Calculations on the reaction OH(surface) + 1/2 Cl2(g) → Cl(surface) + 1/2 O2(g) + 1/2 H2(g) on OH-terminated a-InGaZnO4 (rearranged) after substitution of Cl for 1.7 OH per nm² (1.16 nm² supercell) with RPBE//r2SCAN+rVV10 (remark: not checked against measurements; one patch of a glass that a learned potential made) yield a mean reaction energy (from zero up to this coverage) of 0.69 eV. With r²SCAN, we obtain for an O atom (bonded to 1 Ga and 2 Zn at 1.86 to 1.93 Å) in amorphous gallium-zinc oxide (1:1 Ga:Zn) (defect-free quenched configuration #2) (remark: such values missed their lab check; a learned potential made the glass) a quadrupole coupling C_Q of ¹⁷O of 4.68 MHz and a field-gradient asymmetry η of 0.61. Calculations on the band of the umbrella of SiH3 bonded to Ge (2 modes per cell) at the reacting site after the step Si2H6(g) → SiH3* + SiH3* (at neighbouring atoms of two dimers in one row (bare Ge and bare Ge)) on (2×1) Si(001) with H termination everywhere else (2.4 nm² surface cell) with rev-vdW-DF2 (remark: not checked against measurements; the product may have lower forms) yield an infrared intensity (per cell, field normal to the surface) of 210 km/mol. With HSE06 ΔSCF on r2SCAN+rVV10 geometries, we obtain for a surface Hf atom (bonded to 6 O, and to F of the adsorbate; 0.9 Å below the adsorbate-free surface's top heavy atom; one of 2 alike) beside intact adsorbed octafluorocyclobutane on bare monoclinic HfO2(-111) (coverage 0.76 per nm²) (remark: its lab check passed, but had no case like this; less sure for a transition metal in a compound) a core-level Hf 4f7/2 binding-energy shift (relative to the substrate's own line) of -0.02 eV. With r2SCAN+rVV10, we obtain for the reaction MoCl5 → MoCl4* + Cl* on hydroxylated m-ZrO2(-111) surface (4.5 bridging OH/nm²) (surface cell area 1.33 nm²) (remark: an unconfirmed saddle; other bonds change too; the saddle may be that of another motion) a Mo-O distance at the transition state (a bond that the reaction forms) of 1.71 Å, a Cl-Zr distance at the transition state (a bond that the reaction forms) of 2.54 Å, a Mo-Cl distance at the transition state (a bond that the reaction breaks) of 3.56 Å and a lower bound on the transition state's imaginary frequency of 25 cm-1. Calculations on Cu on In's site in bixbyite In2O3 (Ia-3) (S6-symmetric In site, neutral, 2 unpaired electrons, 1e20 defects/cm³) with r2SCAN + T-matrix and Boltzmann transport (remark: this method missed its lab check; leaves out scattering by the defect's spin or reorientation) yield a mean phonon-defect scattering rate from the mass change alone (0.5 THz) of 0.0031 ns⁻¹, a mean phonon-defect scattering rate from the mass change alone (1 THz) of 0.048 ns⁻¹, a mean phonon-defect scattering rate from the mass change alone (1.5 THz) of 0.24 ns⁻¹, a mean phonon-defect scattering rate from the mass change alone (2 THz) of 0.84 ns⁻¹, a mean phonon-defect scattering rate from the mass change alone (3 THz) of 8.7 ns⁻¹ and a mean phonon-defect scattering rate from the mass change alone (4 THz) of 20 ns⁻¹. With HSE06, we obtain for O vacancy in amorphous In–Zn–O with a cation ratio In:Zn of 5:1 (N = 174 atoms, sample 6, E_F − E_CBM = 0, with respect to ½O2) (remark: a learned potential made the glass; not checked against measurements) a lowest formation energy plus long-range migration barrier (charge +2) of 2.53 eV. With PBE0-D3(BJ)//ωB97X-D3(BJ), we obtain for the gas-phase dissociative ionization e⁻ + ZrOBr2 → ZrBr2 + O⁺ + 2 e⁻ (remark: not checked against measurements) a thermochemical threshold energy at 0 K of 21.22 eV. Calculations on interstitial F at the metastable form of the coincidence interface of C54 TiSi2(001) with N-terminated wurtzite AlN(000-1) (solute coverage of one atom per 0.79 nm², surface unit cells matched 4:9, relative rotation 0.1°, 2.5% and 1.9% strain on AlN, a < b < c setting) with RPBE (remark: the same calculation in r2SCAN missed its lab check; an idealized interface, with no sites tried inside the AlN; the clean interface may be only metastable; a lower, rearranged form on a fracture surface isn't counted; the conductor would break within itself first) yield a Rice-Wang change in the work of separation per solute atom (negative if embrittling) (solute on the TiSi2 fracture surface) of -1.20 eV. With TASK, we obtain for interstitial H near the interface of Si3N4 on Si(001) (4.3 Å into the amorphous Si3N4 from interface 2, bonded to 1 N at charge +1, bonded to 1 Si at charge -1) (remark: one site in one model; the same calculation in HSE06 missed its lab check) a transition level above valence band of Si (+1/-1) of 0.70 eV. With r2SCAN+rVV10, we obtain for the reaction [C2H3O2]* + MoOF4 → F* + [C2H3O2]MoOF3 at a full inhibitor layer of acetic acid (bound by AcOH + OH* → C2H3O2* + H2O; 3.4 per nm²) on amorphous SiO2 surface bearing 4.1 OH groups per nm² (surface cell area 1.45 nm²) (remark: not checked against measurements; one patch of a glass that a learned potential made; the slab has a lower form) a reaction energy (from the separated reactants to the adsorbed products) of -1.26 eV and a reaction energy (from the separated reactants to the separated products) of -0.29 eV. With rev-vdW-DF2, we obtain for scission of surface-bound Al(CH3)F into surface-bound AlF and CH3 on the Al/Ir termination of IrAl(110) (remark: this method puts whole depositions too far uphill) a reaction energy (each species adsorbed separately) of 0.06 eV. With ωB97M-V/SMD//B3LYP-D4 with no outer waters, we obtain for the neutral complex [Cu(CH2N5)(H2O)] in water (linear, singlet, ligand bound by 1 ring N; ligand, in any protonation state: 5-aminotetrazolate) a Wiberg bond order from Cu to the ligand's ring N of 0.32 and a Wiberg bond order from Cu to water of 0.19. With HSE06 on r2SCAN geometries, we obtain for an In atom (bonded to 6 O; 3.53 Å from the defect) at interstitial H (charge +1; as a hydroxyl; nearest metals Ga at 2.4 Å, In at 2.7 Å, Ga at 2.8 Å, In at 2.9 Å and In at 3.1 Å) in amorphous indium-gallium oxide (1:1 In:Ga) (remark: such values missed their lab check, which had only other elements; a learned potential made the glass; includes a lasting rearrangement of the glass) a quadrupole coupling C_Q of ¹¹⁵In of -219 MHz. Calculations on the gas-phase dissociation Si(GeH3)(OMe)3 → Si(OMe)3 + GeH3 with PBE0-D3(BJ)//ωB97X-D3(BJ) (remark: not checked against measurements) yield a bond dissociation energy at 0 K of 3.22 eV. Calculations on gaseous ZnHF⁻ (doublet, anion of: fluorohydridozinc) with ωB97X-D3(BJ) yield a Zn-H distance of 1.640 Å, a Zn-F distance of 1.888 Å and a F-Zn-H angle of 121 degrees. With LDA, we obtain for layered hexagonal (held flat) ZnO with Mg on 50% of the cation sites (clamped to the wurtzite phase's (0001) plane at 0% biaxial strain, one quasi-random Zn24Mg24O48 cell) (remark: not checked against measurements) a lattice constant a of 3.215 Å and a lattice constant c of 4.553 Å. With HSE06, we obtain for one N atom replacing one O atom in amorphous In-Ga-Zn oxide (In:Ga:Zn atomic ratio 2:1:3) (O site originally coordinated by three In (2.10, 2.10, 2.26 Å) and one Zn (2.17 Å), E_F at the CBM, relative to ½N2 and ½O2) (remark: a learned potential made the glass; not checked against measurements, and a related check on crystals missed; one site in one model) a formation energy (charge +1) of 5.29 eV and a formation energy (charge -1) of 4.31 eV. Calculations on a regular Si-O bond near the interface of SiO2 on Si0.5Ge0.5(001) strained to Si (0.6 Å into the Si0.5Ge0.5 from interface 1, total charge 0, reaction: Si-O + H2 → Si-H + H-O) with HISS + transition-state theory with a kT/h prefactor (remark: one path at one site in one model; not checked against measurements) yield a log10 of the zero-point-corrected reverse rate per second (at 125 °C) of 3.9 and a log10 of the zero-point-corrected reverse rate per second (at 400 °C) of 7.8. With r2SCAN+rVV10 + SOC, we obtain for free-standing 2H-MoTe2 monolayer with O replacing one Te atom and a neighbouring Te atom missing from the same plane (remark: such values missed their lab check) a transition level above valence band (+1/0) of -0.36 eV, a transition level below conduction band (+1/0) of 1.40 eV, a transition level relative to the vacuum level (+1/0) of -5.31 eV, a transition level above valence band (0/-1) of 0.78 eV, a transition level below conduction band (0/-1) of 0.25 eV and a transition level relative to the vacuum level (0/-1) of -4.16 eV. Calculations on HCl on W(110) with one threefold-hollow O per two surface W atoms in a (2×1) arrangement (coverage 0.88 per nm², reacted: split into Cl (on W) and H (on W), 1 Cl-H bond opened) with vdW-DF2 (remark: not checked against measurements; other products may be lower) yield a reactive adsorption energy from the gas (negative if exothermic) of -1.45 eV. Calculations on F atom loss from gaseous MoH2F2 to form MoH2F with ωB97M-V//ωB97X-D3(BJ) (remark: not checked against measurements; a ground state's spin is unsure) yield a bond dissociation energy at 0 K of 5.37 eV. With r²SCAN, we obtain for O interstitial in amorphous Ga-Zn-O (Ga:Zn = 1:5) (where at net charge 0 the defect is a peroxide dumbbell, its two O ends bound to Zn at 1.99/2.02 Å and 2.05/2.12 Å respectively) (remark: a learned potential made the glass; not checked against measurements, and a related check on crystals missed; one site in one model) a transition level above valence band (0/-2) of 0.31 eV. Calculations on the SiFN(CH3)2* → SiN(CH3)2* + F* step on the Si-terminated PtSi(011) slab (axes b < a < c) with harmonic transition-state theory on r2SCAN+rVV10//rev-vdW-DF2 (remark: the same calculation in rev-vdW-DF2 missed its lab check on barriers) yield a log10 of the forward rate constant in s⁻¹ (200 °C) of 2.6, a log10 of the forward rate constant in s⁻¹ (300 °C) of 4.5, a log10 of the forward rate constant in s⁻¹ (400 °C) of 5.8 and a log10 of the backward rate constant in s⁻¹ (300 °C, per site at unit coverages) of 1.8.